DFT results

* Li3Pm2DySe6 (C2/m): r²SCAN electron density of states mass 1.1 m_e, effective density of conduction states at 300 K 3e+19 per cm³, distance to the next conduction band 0.53 eV, hole mass 0.75 m_e, hole density of states mass 1.7 m_e, effective density of valence states at 300 K 5.8e+19 per cm³
* BiGaAsO6 (P-31c): r²SCAN states at Fermi level with spin-orbit coupling 0.22 per eV per atom
* Eu3P6O6N8 (P-3): HSE06 calculated least direct gap 3.62 eV
* Ba4CaZr5O15 (Cmmm): r²SCAN formation energy -3.6 eV/atom
* SnSb2O3Br2 (P21/m): r²SCAN+rVV10 nearest neighbours (Sb–O) 1.95 Å, nearest neighbours (Sn–O) 2.17 Å, nearest neighbours (Sn–Br) 2.77 Å
* La3Pt (Pnma): r²SCAN permittivity at 633 nm (ε1) -12, permittivity at 633 nm (ε2) 18
* C9H8N2S (P43): r²SCAN+rVV10 shifted to the HSE06 gap onset of direct absorption at 1 per μm 3.58 eV, calculated onset above band gap 0.02 eV, onset of direct absorption at 10 per μm 3.59 eV, direct absorption at 589 nm 0.00 per μm, efficiency of an ideal solar cell 0.5 μm thick by direct absorption 1.0 %
* (I2)(AsF6) (C2/m): r²SCAN+rVV10 mean Bader charge (As) 3.26 e, mean Bader charge (I) 0.48 e, mean Bader charge (F) -0.70 e
* Pr2NCl3 (Ibam): r²SCAN (remark: 4f levels left out) gap slope with pressure -67.6 meV/GPa, calculated gap slope with log volume 3.28 eV, hydrostatic bulk modulus 48.5 GPa
* BaCoGe (Cmme): r²SCAN+rVV10 quadrupole coupling size (Co) 12.7 MHz, highest NQR line (Co) 2.65 MHz, field gradient Vzz (Ge) 4.54 ×10²¹ V/m², field gradient's asymmetry (Ge) 0.32, quadrupole coupling size (Ge) 21.5 MHz, highest NQR line (Ge) 3.56 MHz
* K3Pm2DySe6 (C2/m): r²SCAN+rVV10 shifted to the HSE06 gap refractive index at 589 nm (perpendicular to the ab plane) 2.32, refractive index at 589 nm (along b) 2.51, refractive index at 589 nm (along a) 2.51
* C14H16F3NO2 (P-1): r²SCAN+rVV10 energy above hull 210 meV/atom, cohesive energy 4.79 eV/atom, density 1.51 g/cm³
* KHf4CN4 (R-3m): r²SCAN plasma frequency 3.35 eV, rms Fermi velocity 7.71 ×10⁵ m/s, resistivity times mean free path 33.9 ×10⁻¹⁶ Ω m², lowest plasma frequency 0.23 eV, highest plasma frequency 4.10 eV, resistivity times mean free path along best axis 22.6 ×10⁻¹⁶ Ω m²
* SmPN3 (C2/c): r²SCAN electron effective mass 1.10 m_e
* NiAu2F8 (C2): r²SCAN+U+rVV10 shifted to the HSE06 gap refractive index at long wavelengths 1.74, electronic permittivity 3.01, refractive index at 589 nm 1.77, birefringence at long wavelengths 0.294, birefringence at 589 nm 0.324, Abbe number 28
* LiEuAs (Pnma): r²SCAN states at the Fermi level per eV per atom of its element (Eu 5d) 0.10, states at the Fermi level per eV per atom of its element (Eu 4f) 0.26, states at the Fermi level per eV per atom of its element (As 4s) 0.001, states at the Fermi level per eV per atom of its element (As 4p) 0.029